Simulation summary

* Ir3Si (101) covered by RuO2 (101): r2SCAN+rVV10 work of separation W_sep 2.72 J m-2, minimum atom–atom distance between film and substrate 1.68 angstrom, interfacial contact potential 0.13 eV
* P-62m TaN(10-11) on Pm-3m HoMg(100): r2SCAN+rVV10 work of separation W_sep 2.96 J m-2, minimum atom–atom distance between film and substrate 2.36 angstrom, interfacial contact potential 1.03 eV